DFT results

At the r²SCAN+rVV10 level, one He atom in amorphous SnO2 network (at rest in the lowest-energy site of one cell, centered 2.7 Å from the nearest atom of the pristine glass, shortest contact He–O 2.71 Å) (remark: a learned potential made the glass) shows a Bader charge on He of -0.02 e, a maximum atomic displacement of the glass of 0.02 angstrom and a strain energy E_strain of the host glass of 0.00 eV. At the DFT-r2SCAN level, the vacancy–N complex (V_{O}–N_{O}) in alpha-tin(II) oxide [No. 129] (q = +1) (remark: such values missed their lab check) shows an initial-state O 1s BE shift vs. the perfect crystal (avg. of 2 atoms, 2.7 Å from defect center) of 0.23 eV, a defect-induced change in the 1s binding energy of one oxygen atom 3.1 Å from the center of the defect (initial-state model, relative to the perfect crystal) of 0.24 eV, a defect-induced change in the 1s binding energy of one oxygen atom 3.2 Å from the center of the defect (initial-state model, relative to the perfect crystal) of 0.28 eV, a defect-induced change in the 1s binding energy of one oxygen atom 3.7 Å from the center of the defect (initial-state model, relative to the perfect crystal) of 0.34 eV, a defect-induced change in the 1s binding energy of one oxygen atom 4.1 Å from the center of the defect (initial-state model, relative to the perfect crystal) of 0.19 eV and a defect-induced change in the 1s binding energy of one oxygen atom 4.8 Å from the center of the defect (initial-state model, relative to the perfect crystal) of 0.38 eV. At the PW6B95-D3(BJ)//ωB97X-D3(BJ) level, the metathesis reaction RhCl3(g) + SiH3N(CH3)2(g) → Rh(N(CH3)2)Cl2(g) + SiH3Cl(g) (remark: not checked against measurements; the saddle lies below the separated products; a ground state's spin is unsure; part of the path wasn't followed, so the barrier may be higher) shows a singlet TS enthalpy at 298 K with respect to the isolated reactants of -113.0 kJ/mol. According to DD-r²SCAN, F replacing As in zinc-blende gallium monoarsenide (μ_tot(q = +2) = 0 μB, μ_tot(q = +1) = 1 μB) (remark: one charge is never the lowest (negative U); such barriers missed their lab check, and real ones can be far lower) has an E_b (Marcus), hole capture, q = +1 of 0.04 eV. At the rev-vdW-DF2 level, gaseous Au2(C10H17N2)2 in the saturated vapor over solid Au2(C10H17N2)2 (C10H17N2 has SMILES CC1(C)CC2CC(C)(C)[N-]C2=N1) (molecular solid, SG Pbca, 4 f.u./cell) (remark: this method missed its lab check on differences between like compounds; melting and decomposition are ignored; this method overstates metal-organics' vapor pressures, on average over tenfold; this functional's sublimation energies depend on the pseudopotentials) shows a y_i at T_sat(1 Torr) of 1. At the r²SCAN ΔSCF level, the Hf–Al complex (Hf_{In}–Al_{In}) in bixbyite diindium trioxide (charge +1, on the In site with 6 O at 2.18 Å and the In site with 6 O at 2.13 to 2.23 Å, atom: O with 1 Al at 2.05 Å, 1 Hf at 2.07 Å and 2 In at 2.30 to 2.32 Å, 2.0 Å from the defect) (remark: such values missed their lab check) shows an O 1s XPS chemical shift relative to the defect-free host of 0.41 eV, an initial-state component of the oxygen 1s XPS chemical shift, referenced to the defect-free host of 0.23 eV and a screening contribution to the O 1s binding-energy shift with respect to the pristine crystal of 0.18 eV. At the PBEsol on HSE06 geometries level, Au on Si's site next to Sb on Si's site in diamond cubic Si [Fd-3m] (charge +1, spin 1/2, about Cs symmetry, nucleus: Si with 3 Si at 2.32 to 2.35 Å and 1 Au at 2.42 Å, with the most spin) (remark: the ground state is unsure) shows a spin density integrated over the atom's Voronoi cell of 0.193 electrons. At the RPBE on r²SCAN geometries level, amorphous Ru70Ta30 with one Ru atom replaced by V (mean of the per-site values) (remark: not checked against measurements; a learned potential made the glass) shows a substitutional defect formation energy (bulk V and bulk Ru reservoirs) of -0.32 eV.